Calculated properties

Compound & Symmetry & System & experiment & Theory & Remark & Result \\
\hline
ZnIn2S4 & I41/amd & neutral Zn-on-In antisite, 28-atom cell & - & DFT (PBEsol) & doubtful: the moment doesn't fit the electron count, so bands are partly filled on this k-mesh & net spin moment of the cell 0.559 μB; largest spin moment on one atom 0.050 μB \\
Ge$_{2}$TiSiN$_{4}$O$_{2}$ & P1 & $\mathrm{C_{N}}$ (site 2 of 4), dopant: C, 8.33% & - & DFT (PBE) & - & net spin moment of the cell 1 μB; largest spin moment on one atom 0.240 μB \\
ordered Hf$_{0.5}$ZrTi$_{0.5}$N & Amm2 & (010) facet, 7.7 Å slab & - & DFT (PBE) & - & density of states within about 0.2 eV of the Fermi level 0.881 states/eV per atom \\
TiBrCl & P4/nmm & (100) facet, 4.6 Å slab & - & DFT (PBE) & - & electron affinity 3.2 eV \\
AlTaTe$_{4}$ & P2/m & - & - & PBE+D3(BJ) & - & lattice constant a 6.381 Å; lattice constant b 3.707 Å; lattice constant c 6.869 Å; density 7.342 g/cm³; mean distance to the nearest neighbour 2.761 Å; β of the conventional cell 90.56 ° \\
ordered WAl$_{0.5}$Ga$_{0.5}$B & C2 & - & - & r2SCAN+SOC & - & density of states within about 0.4 eV of the Fermi level 0.193 states/eV per atom \\
ordered InP$_{0.6}$As$_{0.4}$ & R3m & (11$\bar{2}$0) facet, 8.6 Å slab & - & DFT (r2SCAN) & - & ionization energy 5.3 eV \\
HfZr$_{2}$N$_{3}$ & P$\bar{3}$m1 & (10$\bar{1}$0) facet, 5.6 Å slab & - & DFT (r2SCAN) & - & density of states within about 0.2 eV of the Fermi level 0.397 states/eV per atom \\
LiHg$_{3}$ & P6$_{3}$/mmc & (0001) facet, 9.4 Å slab & - & DFT (LDA) & - & surface energy 0.6 J/m2 \\
LaYNb2O8 & C2 & - & - & DFT (PBEsol) & - & lattice constant a 7.112 Å; lattice constant b 11.15 Å; lattice constant c 5.107 Å \\
ordered Sc$_{0.5}$Al$_{0.5}$N & R$\bar{3}$m & (11$\bar{2}$0) facet, 9.2 Å slab & - & DFT (PBE) & - & surface energy 2.5 J/m2 \\
AlFe$_{2}$Si & Fm$\bar{3}$m & - & - & DFT (PBEsol) & - & volume 11 Å³/atom \\
ordered In$_{0.5}$Al$_{0.5}$Sb$_{0.5}$As$_{0.5}$ & P3m1 & - & - & SevenNet-0 (machine-learned potential) & - & volume 30 Å³/atom \\
ordered AlP$_{0.5}$As$_{0.5}$ & Pm & - & - & RPBE & - & mean electron effective mass 0.32 m_e \\
Zr3WTiC5 & R3m & - & - & DFT (PBE) & - & density of states within about 0.4 eV of the Fermi level 0.251 states/eV per atom \\
Co2SiO4 & Fd-3m & - & Co2SiO4 (olivine, Pnma): ordered moment = 3.3 μB (for Co, neutron diffraction) & vdW-DF-C09 & - & density of states within about 0.4 eV of the Fermi level 0.597 states/eV per atom; spin polarisation near the Fermi level -96.92 %; largest spin moment on one atom 2.554 μB \\
ScCuSi & P31m & neutral $\mathrm{Cu_{Si}}$ (next to 3 Cu and 6 Sc), 27 atoms/cell & - & DFT (PBEsol) & - & density of states within about 0.4 eV of the Fermi level 0.384 states/eV per atom \\
ordered In$_{0.5}$Ga$_{0.5}$AlO$_{3}$ & Cm & - & - & DFT (PBE) & - & static dielectric constant 10 \\
NbW3S8 & Pmm2 & neutral Nb-on-W antisite (site 3 of 3), 24-atom cell, from the pure elements & - & PBE+D3(BJ) & - & formation energy -0.6 eV \\
ordered Mg$_{0.5}$Hg$_{0.5}$Se$_{0.5}$Te$_{0.5}$ & P3m1 & neutral $\mathrm{V_{Se}}$, 36 atoms/cell & - & r2SCANh & - & calculated widest gap near the Fermi level 1.409 eV; calculated gap between filled and empty levels 1.409 eV \\
dicobalt boride & I4/mcm & $\mathrm{Cl_{B}}$, substituted fraction x = 1/8 & - & DFT (PBEsol) & - & lattice constant a 4.955 Å; lattice constant c 4.263 Å; mean distance from the doped site to its 10 nearest neighbours 2.250 Å; change in volume per atom 4.334 % \\
CdPbSSe & R3m & (11$\bar{2}$0) facet, 4.1 Å slab & - & HSE06@PBE & - & electron affinity 3.0 eV \\
ordered In$_{0.5}$Al$_{0.125}$Ga$_{0.375}$S$_{0.5}$Se$_{0.5}$ & Pm & - & - & PBE+D3(BJ) & - & mean distance from Ga to its 4 nearest neighbours 2.482 Å; mean distance from Al to its 4 nearest neighbours 2.437 Å \\
diindium trisulfide & R$\bar{3}$ & (11$\bar{2}$0) facet, 9.7 Å slab & - & hybrid DFT (HSE06) & - & electron affinity 5.0 eV \\
YSc$_{2}$AlN$_{4}$ & Pmm2 & - & - & DFT (PBEsol) & doubtful: the gap is so narrow that the bands may be inverted & mean electron effective mass 0.18 m_e \\
AgIr & P4/mmm & - & - & DFT (PBE) & - & density 15.46 g/cm³; mean distance to the nearest neighbour 2.701 Å; mean distance from Ir to its 12 nearest neighbours 2.847 Å; mean distance from Ag to its 12 nearest neighbours 2.847 Å \\
ordered Si$_{3}$Sn$_{1.5}$Ge$_{0.5}$C & P3 & - & - & DFT (PBE) & doubtful: it includes the strain energy of another functional's geometry & energy of mixing from Si2SnGe and Si2SnC in the P31m structure -49.93 meV/atom \\
LaYGeO5 & Pc & neutral H interstitial, 32-atom cell, from the pure elements & - & PET-OMat-S (machine-learned potential) & - & formation energy 1.0 eV \\
Cu$_{3}$In$_{2}$AlO$_{6}$ & P$\bar{3}$m1 & neutral $\mathrm{V_{Al}}$, 48 atoms/cell & - & DFT (PBEsol) & doubtful & net spin moment of the cell 2.999 μB \\
plumbous fluoride & Fm$\bar{3}$m & (111) facet, 13.8 Å slab & - & DFT (PBE) & - & electron affinity 2.3 eV \\
Cs$_{2}$TeBrCl$_{5}$ & I4mm & - & - & DFT (r2SCAN) & - & mean electron effective mass 0.59 m_e \\
tantalum(IV) carbide & P3m1 & - & - & DFT (PBE) & - & density of states within about 0.4 eV of the Fermi level 0.432 states/eV per atom \\